Simulation summary

| Formula | Symmetry | Functional | Net magnetic moment [μB/atom] |
|---|---|---|---|
| Bi₂FeO₆ | P312, No. 149 | r²SCAN+U | 0.47 |
| CsMn(CN)₃ | Fm3̄m, No. 225 | r²SCAN | 0.12 |